Simulation summary

DFT-HSE06 run on LaCoC2 in Amm2, Ru substituting for Co, 1 in 8 finished: substitution energy = 0.04 eV
DFT (LDA) run on C15 NbCo2 in Fd-3m, Bi substituting for Co, 1 in 16 (remark: doubtful: it includes the strain energy of another functional's geometry) finished: substitution energy = 2.16 eV
DFT-PBEsol run on Y4BiAs2Se in P2/m, lutetium-on-yttrium substitution (Lu_Y) (next to 3 As, 2 Bi and 1 Se), substituted fraction x = 1/16 finished: substitution energy = 0.33 eV
r2SCAN+rVV10 run on Y2GeO5 in C2/c, P substituting for Ge, 1 in 4 finished: substitution energy = 0.33 eV
SOGGA run on A15 Cr3Si, tantalum-on-chromium substitution (Ta_Cr), substituted fraction x = 1/24 (remark: doubtful: it includes the strain energy of another functional's geometry) finished: substitution energy = 0.69 eV
DFT-r2SCAN run on Sc2Ir3Rh3B4 in P2/m, Pd substituting for Rh (site 1 of 3), 1 in 6 finished: substitution energy = 0.62 eV
SevenNet-0 (machine-learned potential) run on AgAlO2 in P63/mmc, niobium-on-aluminum substitution (Nb_Al), substituted fraction x = 1/8 (remark: doubtful) finished: substitution energy = 1.98 eV
DFT-PBEsol run on Ti3NbAl2C2 in P3m1, zirconium-on-niobium substitution (Zr_Nb), substituted fraction x = 1/4 finished: substitution energy = 0.16 eV
TM run on 2H-NbSe2, bromine-on-selenium substitution (Br_Se), substituted fraction x = 1/16 (remark: doubtful: it includes the strain energy of another functional's geometry) finished: substitution energy = -0.70 eV
DFT-PBEsol run on Fe5GaP in P4/mmm, manganese-on-iron substitution (Mn_Fe) (12-fold site), substituted fraction x = 1/20 finished: substitution energy = 0.13 eV
r2SCAN+SOC run on Hf2S3Te, antimony-on-tellurium substitution (Sb_Te) in a sheet, substituted fraction x = 1/6 (remark: doubtful: it includes the strain energy of another functional's geometry) finished: substitution energy = 1.68 eV
N12 run on Ag2InSe2S in Cc, gallium-on-indium substitution (Ga_In), substituted fraction x = 1/6 (remark: doubtful: it includes the strain energy of another functional's geometry) finished: substitution energy = -0.33 eV
DFT-r2SCAN run on CuMnVO4 in Cmcm, titanium-on-vanadium substitution (Ti_V), substituted fraction x = 1/4 (remark: not the ground state) finished: substitution energy = -1.00 eV
DFT-PBEsol run on V8Rh in I4/mmm, iron-on-vanadium substitution (Fe_V) (next to 8 V), substituted fraction x = 1/24 finished: substitution energy = -0.57 eV
DFT-r2SCAN run on ZrTiPt2Si2 in P-4m2, nitrogen-on-silicon substitution (N_Si) (site 2 of 2), substituted fraction x = 1/8 finished: substitution energy = 3.99 eV
optB88-vdW run on Ti3SnC in C2/m, tungsten-on-titanium substitution (W_Ti) (site 2 of 2), substituted fraction x = 1/18 (remark: doubtful: it includes the strain energy of another functional's geometry) finished: substitution energy = 1.68 eV
DFT (LDA) run on GaAl5As3Sb3 in P3m1, selenium-on-arsenic substitution (Se_As) (next to 3 Al and 1 Ga), substituted fraction x = 1/12 (remark: doubtful: it includes the strain energy of another functional's geometry) finished: substitution energy = 0.08 eV
PET-OMat-S (machine-learned potential) run on Cu2NiZnTe4 in I-42m, lithium-on-copper substitution (Li_Cu), substituted fraction x = 1/8 finished: substitution energy = -0.84 eV
HSE06+D3(BJ) run on 1T-PtSe2 in P-3m1, vanadium-on-platinum substitution, substituted fraction x = 1/9 finished: substitution energy = -0.90 eV
DFT-PBEsol run on YNiIn in P31m, hafnium-on-yttrium substitution (Hf_Y), substituted fraction x = 1/9 finished: substitution energy = 0.42 eV
DFT-PBEsol run on ZrTe in P-6m2, Cd substituting for Zr, 1 in 18 finished: substitution energy = 2.88 eV
optPBE-vdW run on Bi2Pt2O7 in Fd-3m, cadmium-on-bismuth substitution (Cd_Bi), substituted fraction x = 1/8 (remark: doubtful: it includes the strain energy of another functional's geometry) finished: substitution energy = 0.08 eV
DFT-PBEsol run on Cd2Hg2SeTe3 in P-4m2, zinc-on-mercury substitution (Zn_Hg), substituted fraction x = 1/8 finished: substitution energy = -0.48 eV
rVV10 run on SnSb2Te4 in R-3m, hafnium-on-tin substitution (Hf_Sn), substituted fraction x = 1/4 (remark: doubtful) finished: substitution energy = 0.01 eV
r2SCAN+rVV10 run on CaTlI3, mercury-on-thallium substitution (Hg_Tl) in a sheet, substituted fraction x = 1/6 (remark: doubtful: it includes the strain energy of another functional's geometry) finished: substitution energy = 1.68 eV
DFT-r2SCAN run on MgZrRhZn in F-43m, tin-on-magnesium substitution (Sn_Mg), substituted fraction x = 1/8 finished: substitution energy = -0.33 eV
r2SCAN+SOC run on MgCd2Hg2S5 in I-4m2, Al substituting for Mg, 1 in 5 (remark: doubtful: it includes the strain energy of another functional's geometry) finished: substitution energy = 1.15 eV
MACE-MPA-0 (machine-learned potential) run on Y2HfP3 in P-3m1, Er substituting for Y, 1 in 8 finished: substitution energy = 0.02 eV
r2SCAN+rVV10 run on Ti2Ni2Zn3 in R-3m, cobalt-on-nickel substitution (Co_Ni), substituted fraction x = 1/8 finished: substitution energy = 0.31 eV
vdW-DF run on AuF2 in Cmce, copper-on-gold substitution (Cu_Au), substituted fraction x = 1/8 finished: substitution energy = -1.94 eV
MACE-MPA-0+D3(BJ) (machine-learned potential) run on In4PAsSb2 in P3m1, Se substituting for As, 1 in 4 finished: substitution energy = -0.39 eV
rVV10 run on In2SeS in P3m1, tellurium-on-selenium substitution (Te_Se) (site 2 of 3), substituted fraction x = 1/9 finished: substitution energy = 0.53 eV